{"formula": "theta-Al2O3", "case": "interstitial tantalum atom, lowest-energy state along the hop path", "xc": "DFT-PBEsol", "remark": "a rival form or path lies close; not checked against measurements", "relaxation volume ΔV_rel of the +2 charge state, Fermi energy at the valence band edge [Å3]": 22.8, "V_rel (q = +2, E_F = CBM) [Å3]": 37.1}